Computed values

C12H9CoO4 in C2/c by r2SCAN+rVV10 → O 2p orbital occupancy per atom 4.7, centroid of the occupied O 2p PDOS (E_VBM = 0) -2.68 eV
PtCrSbO6 in P42nm by r2SCAN+U → Sb 5p orbital occupancy per atom 1.0, centroid of the occupied Sb 5p PDOS (E_VBM = 0) -6.04 eV, O 2p orbital occupancy per atom 5.0, centroid of the occupied O 2p PDOS (E_VBM = 0) -4.05 eV
Ba3TiBi3 in Cmce by r2SCAN+rVV10 → Bi 6p orbital occupancy per atom 4.6, barycentre of the filled part of the Bi 6p band referenced to the Fermi energy -2.13 eV
SrNiAgGe in P4/nmm by r²SCAN → Ni 3d orbital occupancy per atom 8.9, barycentre of the filled part of the Ni 3d band referenced to the Fermi energy -2.20 eV, Ag 4d orbital occupancy per atom 9.9, barycentre of the filled part of the Ag 4d band referenced to the Fermi energy -4.78 eV, Ge 4s orbital occupancy per atom 1.6, barycentre of the filled part of the Ge 4s band referenced to the Fermi energy -8.90 eV
Rb2Co3AcF12 in R-3 by r2SCAN+U → Ac 5f orbital occupancy per atom 0.4, barycentre of the filled part of the Ac 5f band referenced to the Fermi energy -3.97 eV, F 2p orbital occupancy per atom 5.7, barycentre of the filled part of the F 2p band referenced to the Fermi energy -3.78 eV
Ta2V4Ga3C3 in C2/c by r²SCAN → Ta 5d orbital occupancy per atom 3.9, barycentre of the filled part of the Ta 5d band referenced to the Fermi energy -3.61 eV, V 3d orbital occupancy per atom 3.9, barycentre of the filled part of the V 3d band referenced to the Fermi energy -2.66 eV, Ga 4s orbital occupancy per atom 1.1, barycentre of the filled part of the Ga 4s band referenced to the Fermi energy -6.92 eV
FeH2P3O10 in P21/c by r2SCAN+U → Fe 3d orbital occupancy per atom 5.6, centroid of the occupied Fe 3d PDOS (E_VBM = 0) -5.44 eV, H 1s orbital occupancy per atom 0.4, centroid of the occupied H 1s PDOS (E_VBM = 0) -7.48 eV, P 3p orbital occupancy per atom 1.1, centroid of the occupied P 3p PDOS (E_VBM = 0) -5.63 eV
Y6Si2SbTe3 in C2/m by r2SCAN+rVV10 → Sb 5p orbital occupancy per atom 3.9, barycentre of the filled part of the Sb 5p band referenced to the Fermi energy -2.73 eV, Te 5s orbital occupancy per atom 1.7, barycentre of the filled part of the Te 5s band referenced to the Fermi energy -12.19 eV, Te 5p orbital occupancy per atom 4.6, barycentre of the filled part of the Te 5p band referenced to the Fermi energy -3.84 eV
Ra2MnCl6 in P21/c by r2SCAN+U+rVV10 → Mn 3d orbital occupancy per atom 5.2, centroid of the occupied Mn 3d PDOS (E_VBM = 0) -2.69 eV, Cl 3p orbital occupancy per atom 5.7, centroid of the occupied Cl 3p PDOS (E_VBM = 0) -2.11 eV
LaRuSbO in P4/nmm by r²SCAN → Sb 5s orbital occupancy per atom 1.5, barycentre of the filled part of the Sb 5s band referenced to the Fermi energy -9.82 eV, Sb 5p orbital occupancy per atom 3.3, barycentre of the filled part of the Sb 5p band referenced to the Fermi energy -3.29 eV, O 2p orbital occupancy per atom 4.7, barycentre of the filled part of the O 2p band referenced to the Fermi energy -4.17 eV
Pt2CuGe in Cmcm by r²SCAN → Ge 4p orbital occupancy per atom 2.7, barycentre of the filled part of the Ge 4p band referenced to the Fermi energy -4.69 eV
TlCeBr4 in C2/c by r2SCAN+U → Tl 6s orbital occupancy per atom 2.0, centroid of the occupied Tl 6s PDOS (E_VBM = 0) -3.84 eV, Tl 6p orbital occupancy per atom 0.7, Ce 5d orbital occupancy per atom 1.6, Ce 4f orbital occupancy per atom 1.2, centroid of the occupied Ce 4f PDOS (E_VBM = 0) -0.13 eV